(0001)-oriented ilmenite O3SnZn surface, 14.3 Å thick / LDA / ionisation energy 7.27 eV
diamond-cubic Ge [Fd-3m], (111) surface, 13.0 Å film, hydrogen-capped / PBE+D3 / ionisation energy 4.39 eV
(11-20)-oriented Ga4InP5 surface [No. 160], 7.8 Å thick / PBEsol / ionisation energy 5.35 eV
(001)-oriented alpha-cristobalite O2Si surface, 5.2 Å thick / PBEsol / ionisation energy 7.93 eV; vs lab value: O2Si (amorphous): ionisation energy 9.4 eV
(11-20)-oriented CdLi4P2 surface [No. 166], 10.9 Å thick / PBE / ionisation energy 4.26 eV
BrNZr [No. 59], 2D form, layer count 1 / r2SCAN+D3(BJ) / ionisation energy 6.71 eV
(100)-oriented Pb4Se5Sn surface [No. 139], 4.3 Å thick / LDA / ionisation energy 4.88 eV
HgTe, (110)-oriented film, ca. 7 Å thick, outermost tellurium exchanged for sulfur / PBE / ionisation energy 5.57 eV
(11-20)-oriented LuORbS surface [No. 160], 3.7 Å thick / PBE+D3(BJ) / ionisation energy 4.84 eV
(010)-oriented MgO2Zn surface [No. 26], 5.7 Å thick / LDA / ionisation energy 6.76 eV
SSeW [No. 164], 2D form, 4-layer stack / HSE06@PBE / ionisation energy 5.85 eV
(110)-oriented PtS4Sn surface [No. 74], 7.6 Å thick / PBE0@PBE / ionisation energy 6.79 eV
BiSbSe3 [No. 160], 2D form, 2-layer stack / HSE06 (remark: doubtful) / ionisation energy 5.57 eV
(11-20)-oriented wurtzite CdS surface, 4.2 Å thick / HSE06@PBE / ionisation energy 6.85 eV; vs lab value: CdS (P63mc): ionisation energy 7.21 eV
(11-20)-oriented S2SeZn3 surface [No. 156], 7.7 Å thick / PBE0@PBE / ionisation energy 7.08 eV
ZrHfO4 [I-4m2], (100) surface, 6.0 Å film / HSE06@PBE / ionisation energy 7.69 eV
PbBr2 [P42/mnm], (100) surface, 14.1 Å film / HSE06@PBE (remark: doubtful: the step to a band edge, which was taken from another method's bands, may not hold here) / ionisation energy 7.06 eV
Ga5InTe6 [No. 8], 2D form, layer count 1 / HSE06@PBE / ionisation energy 5.31 eV
(10-10)-oriented wurtzite InSb surface [No. 186], 15.9 Å thick / r2SCAN / ionisation energy 4.70 eV; vs lab value: InSb (F-43m): ionisation energy 4.8 eV (photoemission threshold)
(100)-oriented CGe4Si5 surface [No. 44], 3.7 Å thick / r2SCAN / ionisation energy 5.26 eV
(11-20)-oriented Pb2SSe surface [No. 166], 8.6 Å thick / LDA / ionisation energy 4.97 eV
(001)-oriented B1 MgO surface, 4.2 Å thick / PBEsol / ionisation energy 5.32 eV; vs lab value: MgO (Fm-3m): ionisation energy 9.1 eV (UPS)
(11-20)-oriented AgS2Sc surface [No. 160], 3.7 Å thick / PBEsol / ionisation energy 5.86 eV
(11-20)-oriented CdLi2P2Zn surface [No. 160], 8.4 Å thick / PBE0@PBE / ionisation energy 5.01 eV
(11-20)-oriented BiLiO3 surface [No. 167], 5.5 Å thick / PBE / ionisation energy 6.97 eV
(100)-oriented Al3N2P surface [No. 44], 6.7 Å thick / PBE / ionisation energy 5.49 eV
(001)-oriented FRb surface [No. 225], 13.7 Å thick / LDA / ionisation energy 6.08 eV
PbSe, (001)-oriented film, slab thickness of about 9 Å / HSE06@PBE / ionisation energy 4.64 eV
(0001)-oriented Ga3NO3 surface [No. 176], 7.8 Å thick / HSE06@PBE / ionisation energy 6.32 eV
(100)-oriented HgMgTe3Zn surface [No. 44], 8.9 Å thick / PBE / ionisation energy 5.23 eV
(001)-oriented monoclinic HfO2 surface [No. 14], 13.1 Å thick / HSE06@PBE / ionisation energy 8.31 eV
(100)-oriented Cd5S3Se2 surface [No. 119], 4.2 Å thick / PBEsol / ionisation energy 5.75 eV